Q: What does ωB97M-V/C-PCM//B3LYP-D4 give for the aqueous cleavage of the Si-H bond of Si(SiH3)F2-H (a cluster model of silicon) by HF with H3O⁺ (3 further explicit waters, etchant at 1 mol/L, its parts already together, associative path) (remark: this method missed its lab check; the change with temperature is unreliable)?
A: The log10 of the pseudo-first-order Eyring rate constant per bond in s⁻¹ at 80 °C and 1 mol/L preassociated etchant is -0.4.

Q: What does r²SCAN give for O diffusion along the Al(111)/Ti-terminated TiN(111) coincidence interface (matched at 13:12 surface cells, rotated by 16.1°, TiN strained by -1.7% and -1.7%) (remark: this method missed its lab check; an idealized interface)?
A: The activation enthalpy of diffusion in the [-101] direction, including any defect formation enthalpy is 1.08 eV, the activation enthalpy of diffusion in the [1-21] direction, including any defect formation enthalpy is 1.08 eV, the activation energy in the easiest direction minus the bulk value is -0.15 eV and the activation energy in the easiest direction minus the bulk value, plus the segregation energy is -0.59 eV.

Task: estimate the r²SCAN result for Zn2SnO4 (P4122) doped with 1.5×10^21 cm^-3 Cl on O sites (3.12% substitution) (periodic array of neutral dopants, site beside 3 Zn and 1 Sn, at the undoped r2SCAN lattice, site symmetry 1, no spin-orbit coupling) (remark: not checked against measurements).
Answer: doped-to-undoped band velocity ratio at the Fermi surface, corrected for supercell band folding 0.98, unfolded spectral weight at the Fermi wave vector kF 96 %, Cl character of the band at the Fermi surface 2.0 % and Fermi-surface band character from the original atom on the dopant site, before substitution 1.7 %

Task: estimate the r²SCAN result for copper(I) iodide (CuI) (F-43m) (in tension along [100], other stresses relaxed) (remark: past the first instability in r2SCAN).
Answer: volume strain εV in tension at ε = 30% 9.2 %, volume strain εV in tension at ε = 32.5% 10.4 %, volume strain εV in tension at ε = 35% 11.8 %, volume strain εV in tension at ε = 37.5% 13.2 %, volume strain εV in tension at ε = 40% 14.6 % and volume strain εV in tension at ε = 42.5% 16.2 %

Task: estimate the RPBE//rev-vdW-DF2 result for the reaction CH3C* → CH2C* + H* on Al/Cu-terminated η2-CuAl(001) (axes b < c < a).
Answer: ETS − EIS, with the adsorbed reactant as initial state 1.38 eV

Task: estimate the HISS result for a normal Ge–Ge bond carrying an added O atom close to the Ge(001)/GeO2 interface (1.1 Å into the Ge from interface 1) (remark: one site in one model; shallow levels aren't counted).
Answer: charge state stable for all Fermi levels in the Ge band gap 0.00 e

Task: estimate the r²SCAN result for an O atom (bonded to 2 Ga and 1 Zn; to 3 Ga and 1 Zn without the defect; 3.12 Å from the defect) at an O vacancy (charge +2; the missing O was bonded to 2 Ga and 1 Zn; nearest metals Zn at 1.6 Å, Ga at 2.2 Å, Ga at 2.6 Å, Zn at 3.2 Å and Ga at 3.3 Å) in gallium zinc oxide (amorphous, 1 Ga per 1 Zn) (remark: not checked against measurements; a learned potential made the glass; includes a lasting rearrangement of the glass; without the cell's charged background, about 0.2 eV higher per unit of positive charge; with the core hole its sign may differ).
Answer: ΔEB(O 1s, initial state) with respect to the pristine-film O average -0.35 eV and initial-state O 1s core-level binding energy shift relative to the same atom in the defect-free structure -0.68 eV

Task: estimate the HSE06//r2SCAN+rVV10 result for the reaction HCl(g) → Cl(surface) + 1/2 H2(g) on Cl-adsorbed AlN(10-10) (θ = 2.2 Cl/nm², initially adsorbate-free surface) (0.93 nm² cell) (remark: not checked against measurements).
Answer: mean ΔE_rxn from zero up to this coverage -0.79 eV

Q: What does harmonic transition-state theory on optB88-vdW//rev-vdW-DF2 give for the reaction of adsorbed MoI4 with adsorbed H to give adsorbed MoI3 and HI on the Si-terminated hexagonal MoSi2(10-11) surface (remark: the same calculation in rev-vdW-DF2 missed its lab check on barriers; the surface itself rearranges; the path's real top is probably higher; only an estimate, as no saddle converged; further bonds break past the saddle)?
A: The log10 of the site-normalized forward rate constant in s⁻¹ at unit coverages, 200 °C is 2.7, the log10 of the site-normalized forward rate constant in s⁻¹ at unit coverages, 300 °C is 4.7, the log10 of the site-normalized forward rate constant in s⁻¹ at unit coverages, 400 °C is 6.1 and the log10(k_rev/s⁻¹) at 300 °C, per site at unit coverages is 11.8.

Q: What does r²SCAN give for a freestanding 1.89 nm thick membrane with (110) surface orientation, made of hafnium disilicide (HfSi2) (Cmcm) (32 atomic layers, both faces Si-terminated and cut 0.38 Å above the next Si layer, 300 K, current along [001]) (remark: not checked against measurements)?
A: The ballistic electrical conductance per unit transverse length is 6.00 G₀/nm, the conductance per unit cross-section in the ballistic limit is 0.246 ×10¹⁵ S/m², the area-normalized ballistic conductance relative to bulk is 0.588 and the electrical conductivity normalized to the bulk value for the same constant relaxation time is 0.298.

Q: What does LDA give for a bilayer of GaSe-type GaInSe2 (Se-Ga-In-Se from the bottom) on ZrSe2 sliding from AbC AbbA to AbC BccB stacking (sites lettered from the bottom, anions in capitals, strained to a common lattice) (remark: not checked against measurements)?
A: The peak interlayer shear stress (out of AbC AbbA stacking) is 575 MPa.

Q: What does r²SCAN give for a free-standing 1.08 nm thick (0001) film of Os (P63/mmc) (5 atomic layers, with 7.7 O atoms/nm² adsorbed in an ordered layer on the top face)?
A: The optimized spacing between layers 1 and 2, counted from the top surface is 2.126 angstrom, the optimized spacing between layers 2 and 3, counted from the top surface is 2.189 angstrom and the optimized spacing between layers 3 and 4, counted from the top surface is 2.168 angstrom.

Q: What does r2SCAN+rVV10 give for the reaction F* + BF2* → BF3 (ligand's removal by a reducing agent's fragment; following BF3 → BF2* + F*; the grafted B is bonded to three Ta of the surface) on bare Ta(110) (1.23 nm² cell)?
A: The net charge of the reacting B atom from Bader analysis of the transition state is 1.38 e.

Q: What does PBE0-D3(BJ)//ωB97X-D3(BJ) give for the gas-phase dissociation Se(OiPr)2 → Se(OiPr) + OiPr (remark: not checked against measurements)?
A: The bond dissociation energy (BDE) at 0 K is 2.35 eV.

Q: What does HISS give for near-interfacial V_O defect with one F atom added, a-HfO2 on a-Al2O3 (5.0 Å into the amorphous Al2O3 from interface 1) (remark: one site in one model; includes a wider rearrangement of the stack; a lower state of another sort isn't counted; an unsure charge correction; a lower structure may be missing; not checked against measurements)?
A: The reaction energy of passivation with F2 as the atomic reservoir, EF at midgap of amorphous HfO2 (negative if exothermic) is -5.09 eV and the defect passivation energy using HF precursor, 1/2 H2 released, mid-gap Fermi level of amorphous HfO2 (negative = energy released) is -2.05 eV.

Q: What does HSE06 give for interstitial O near the a-ZrO2/a-Al2O3 interface (1.2 Å into the amorphous Al2O3 from interface 2, bonded to 1 Al + 1 O + 1 Zr at charge 0, bonded to 2 Al + 1 Zr at charge -2) (remark: one site in one model; a metastable level; the defect moves or rebonds away from this site; not converged with the cell's size; its depth differs with its charge; this method missed its lab check)?
A: The (-1/-2) charge transition level above the a-ZrO2 VBM is 1.73 eV, the CTL (-1/-2) depth below the a-ZrO2 CBM is 3.34 eV, the (-1/-2) charge transition level above the a-Al2O3 VBM is 1.37 eV and the CTL (-1/-2) depth below the a-Al2O3 CBM is 4.07 eV.

Task: estimate the LAK on r2SCAN geometries result for a Ga atom (neighbours O at 1.89, 1.96, 1.98 and 2.08 Å; H at 1.63 Å; nearest metal Ga at 2.96 Å; 1.63 Å from the defect) at an O vacancy with one H 3.9 Å away (charge -1; as H on metal; the missing O was bonded to 1 Ga and 3 Zn; the metals nearest to the vacant site are Zn at 1.5 Å, Zn at 1.6 Å, Zn at 1.8 Å, Zn at 2.0 Å and Zn at 3.3 Å) in gallium zinc oxide (amorphous, 1 Ga per 2 Zn) (remark: such values missed their lab check; a learned potential made the glass; metals trap two of the electrons, and in HSE06 such forms are almost never as stable as charge +1).
Answer: ⁷¹Ga quadrupole coupling C_Q (eQV_zz/h) -26.0 MHz and asymmetry parameter of the nuclear quadrupole interaction 0.61

Task: estimate the TASK result for a Si vacancy near the interface of Si2N2O on Si(001) (7.8 Å into the Si from interface 1, at a site bonded to 4 Si) (remark: one site in one model; one charge is only metastable; a nearby site is lower; a lower state of another sort isn't counted; the same calculation in HSE06 missed its lab check).
Answer: (+2/+1) charge transition level above the Si VBM -0.37 eV and (+1/0) charge transition level above the Si VBM -0.25 eV

Task: estimate the PBEsol result for a 6-atom Ag cluster on bare RuO2(110) (lowest flat-lying form) (remark: the slab's magnetism may be an artefact).
Answer: smallest Ag-Ag separation within the cluster 2.57 angstrom, minimum distance to surface O atoms 2.17 angstrom, sum of the Bader charges of the cluster atoms 1.47 e, total Hirshfeld spin moment of the cluster 0.0 μ_B and adhesion energy relative to the free cluster frozen in its supported geometry (positive = bound) 6.31 eV

Task: estimate the r²SCAN result for Rh diffusion via vacancies in AlTi2N (P63/mmc) (on Al's site, paired with a vacancy of Al) (remark: not checked against measurements; activation energies built on it missed their lab check).
Answer: in-plane migration barrier, (001) plane 0.88 eV and E_saddle,max (solute hops) − E_min (solute–vacancy pair) 0.81 eV

Task: estimate the r²SCAN result for Si_Mo substitutional defect at the coincidence-site interface of tetragonal-phase MoSi2(110) and Ta-terminated WC-structured TaN(0001) (substituting for Mo 0.9 Å from the interface plane, one antisite atom per 0.71 nm², matched at 4:9 surface cells, rotated by 0.1°, TaN strained by 2.8% and 2.5%) (remark: not checked against measurements; an idealized interface, with no sites tried inside the TaN).
Answer: ΔE_seg from a substitutional site in bulk MoSi2 (negative = attractive) -1.92 eV

Q: What does rev-vdW-DF2 give for the band of the Si-O stretch of OH bonded to Si (mixed with the rock of CH3 bonded to Si; 2 modes per cell) at the reacting site after the step O-H* + SiMe3(NMe2) → O-SiMe3* + HNMe2 on OH/4H-SiC(0001) (1 ML, Si on-top sites) (1.0 nm² cell) (remark: an idealized termination; the product may have lower forms)?
A: The average length of the stretching bonds is 1.665 angstrom.

Q: What does PBEsol ΔSCF on HSE06 geometries give for an O atom (bonded to 1 H at 0.96 Å, 1 Zn at 2.07 Å and 2 Hf at 2.28 to 2.53 Å; bonded to the added H; 0.3 Å into the amorphous In3GaZn2O8 from the interface) at N on O's site with added H (charge +6; 1.2 Å into the amorphous In3GaZn2O8 from the interface) in a stack of amorphous In3GaZn2O8 with an amorphous HfO2 overlayer (remark: atoms' shifts narrowly missed their lab check; one small model of the interface; includes a wider rearrangement of the stack; atoms move off their sites)?
A: The O 1s chemical shift from the average binding energy in the bulk-like region of the amorphous In3GaZn2O8 in the absence of the defect is 2.16 eV, the initial-state term of the O 1s XPS chemical shift, measured from the mean peak position within the amorphous In3GaZn2O8 layer of the model without the defect is 1.39 eV and the O 1s final-state shift, referenced to the mean peak position in the interior of the pristine amorphous In3GaZn2O8 is 0.77 eV.

Task: estimate the r²SCAN result for diffusion of the interstitial H along the Σ13 (510)[001] symmetric tilt grain boundary in diamond-cubic Si (charge 0) (remark: not checked against measurements; a filled level lies in the conduction band, so the defect's own charge may not be the cell's).
Answer: migration barrier along the easiest direction, referenced to bulk 0.26 eV and migration barrier in the easiest direction minus the bulk's, plus the segregation energy -0.48 eV

Q: What does LDA give for layered hexagonal ZnO, held flat, with Ga substituted on 12.5% of cation sites and 6.25% of cation sites left vacant for charge compensation (stress-free, one quasi-random Zn39Ga6O48 cell) (remark: not checked against measurements)?
A: The relative energy with respect to the wurtzite phase is 74.1 meV per formula unit.

Task: estimate the r2SCAN with half a core hole result for an O atom (neighbours Ga at 1.86 Å (which has 4 O), Ga at 1.88 Å (4 O), Ga at 1.92 Å (4 O)) in amorphous In-Ga-Zn oxide (In:Ga:Zn = 1:4:1) (defect-free, quenched sample 2, 1 eV broadening, energy scale calibrated to ZnO's measured peak) (remark: such values missed their lab check; a learned potential made the glass).
Answer: photon energy at which the O K-edge absorption cross section first reaches 0.25 Mb 533.22 eV, O K-edge XAS intensity-weighted average energy (IWAE, 528–548 eV) 539.40 eV, energy of the 1st of 3 peaks in the oxygen K-edge X-ray absorption spectrum 535.4 eV, E_peak (O K-edge XAS, 2nd of 3 peaks) 538.4 eV and photon energy at the 3rd of 3 O K-edge absorption maxima 541.8 eV

Q: What does RPBE on r2SCAN geometries give for Sc migration by the vacancy mechanism in Ta2AlC (P63/mmc) (starting from Sc on Al's site and a vacancy of Al, whose lowest pair has Sc moved to Ta's site) (remark: not checked against measurements; the host rearranges differently round the pair and the lone vacancy)?
A: The solute–vacancy binding enthalpy at 0 K (positive when the pair is bound) is 0.06 eV.

Q: What does PBEsol give for a kink in a densely packed, square-faceted step of type A on the (111) facet of rhodium (Rh) (Fm-3m) (unreconstructed, from the vicinal (659) surface with kinks 9.3 Å apart and terraces 8.8 Å wide, for the Rh atom with 8 neighbours within 3.20 Å)?
A: The z − z_bulk (z along the outward normal of the vicinal surface) is -0.10 angstrom, the mean signed deviation of bond lengths from their bulk values is -1.2 % and the εd − EF (occupied states only) is -2.46 eV.

Q: What does HSE06 give for a substitutional Mg impurity at the Si site next to a substitutional Ti impurity at the Si site in β-silicon nitride (net spin 0 μB at charge -2 and 1 μB at charge -3) (remark: the pair isn't bound at some charges; such barriers missed their lab check, and real ones can be far lower)?
A: The classical thermal barrier for electron capture from the 1D configuration-coordinate model, starting charge state -2 is 0.00 eV and the Marcus activation energy for electron capture by the defect in charge state -2 is 0.00 eV.

Task: estimate the r²SCAN result for polar o-ZrO2 co-doped on the cation sublattice with La (12.5%) and W (6.25%) (stress-free, one quasi-random Zr26La4W2O64 cell, single domain, axis 1 the long one and 3 along the polarization as counted from fluorite) (remark: not checked against measurements).
Answer: C11 235 GPa, C22 318 GPa, C33 320 GPa, C23 120 GPa, C13 74 GPa and C12 101 GPa

Q: What does HSE06 ΔSCF on r2SCAN+rVV10 geometries give for a C atom (in a molecule with no bond to the surface; bonded to H and 2 C; one of 3 alike) of intact adsorbed Ir(acac)3 on hydroxylated α-Al2O3(0001) slab carrying 15.3 bridging OH groups per square nanometer of surface (coverage 0.73 per nm²) (remark: not checked against measurements)?
A: The core-level C 1s binding-energy shift (relative to C bonded to H and 2 C in gaseous Ir(acac)3) is -0.49 eV.

Q: What does harmonic transition-state theory on rev-vdW-DF2 give for breakdown of Ru(CO)5* into Ru(CO)4* and CO* on an Ru(0001) surface carrying a preadsorbed H layer of 10.1 atoms per nm² (1.59 nm² cell) (remark: this method missed its lab check on clean surfaces' barriers; a ligand is bound by another atom than usual; an adsorbed state may be short-lived; it may split as it lands; the search may have missed a lower arrangement of the layer; may be too fast, as any rise to the separated fragments isn't counted)?
A: The base-10 logarithm of the forward reaction rate constant in s⁻¹ at 200 °C is 11.2, the base-10 logarithm of the forward reaction rate constant in s⁻¹ at 300 °C is 11.8 and the base-10 logarithm of the forward reaction rate constant in s⁻¹ at 400 °C is 12.2.